At the optB86b-vdW level, CaY2SnO6 in R3 (remark: doubtful) shows an orientationally averaged effective hole mass (harmonic average) of 2.384 m₀. According to r²SCAN, Sc8S5O7 in C2 (remark: doubtful) has an orientationally averaged effective hole mass (harmonic average) of 0.832 m₀. According to r²SCAN, RbOsF6 in R-3m (remark: doubtful) has an orientationally averaged effective hole mass (harmonic average) of 6.677 m₀. According to HISS, Na3TaSe4 in I-42m has an orientationally averaged effective hole mass (harmonic average) of 2.904 m₀. According to r²SCAN, CaSiTeO6 in P-6c2 has an orientationally averaged effective hole mass (harmonic average) of 2.692 m₀. According to LAK, Sc5InN6 in P-3m1 has an orientationally averaged effective hole mass (harmonic average) of 0.411 m₀. According to mBEEF, SrMgZn2H7F in Amm2 has an orientationally averaged effective hole mass (harmonic average) of 0.731 m₀. According to PBEsol, InGa5AlP7 in R3m has an orientationally averaged effective hole mass (harmonic average) of 0.314 m₀, a G_Hill of 47.59 GPa, a Young's modulus (Voigt–Reuss–Hill average) of 119.5 GPa, an elastic constant C11 of 152.4 GPa and an elastic constant C12 of 49.13 GPa. According to PBEsol, InGaSe3 in Cc has an orientationally averaged effective hole mass (harmonic average) of 0.248 m₀, a G_Hill of 16.05 GPa, a Young's modulus (Voigt–Reuss–Hill average) of 40.63 GPa, a Hill-averaged Poisson ratio of 0.266, a polycrystalline longitudinal sound velocity of 3.083 km s⁻¹ and a v_t (polycrystal) of 1.742 km s⁻¹. At the r²SCAN level, BaMoO4 in Cmcm (remark: doubtful) shows an orientationally averaged effective hole mass (harmonic average) of 5.713 m₀. According to PBEsol, K2PtSe2 in Cmc21 has an orientationally averaged effective hole mass (harmonic average) of 2.063 m₀, a G_Hill of 12.61 GPa, a Young's modulus (Voigt–Reuss–Hill average) of 33.33 GPa, a Hill-averaged Poisson ratio of 0.322 and a polycrystalline longitudinal sound velocity of 3.022 km s⁻¹. According to r2SCAN+D3(BJ)-ATM, Y2NBr3 in C2/m has an orientationally averaged effective hole mass (harmonic average) of 2.908 m₀. At the HSE06 level, Sr2RuInO6 in Fm-3m (remark: not the ground state) shows an orientationally averaged effective hole mass (harmonic average) of 1.800 m₀ and a largest on-site spin moment of 1.841 μ_B. At the r²SCAN level, KSc2NbO6 in C2/m (remark: doubtful) shows an orientationally averaged effective hole mass (harmonic average) of 2.474 m₀. At the AM05 level, Rb3NbO4 in Imm2 shows an orientationally averaged effective hole mass (harmonic average) of 3.863 m₀. At the optB88-vdW level, InGaS3 in P2_1/m shows an orientationally averaged effective hole mass (harmonic average) of 0.871 m₀.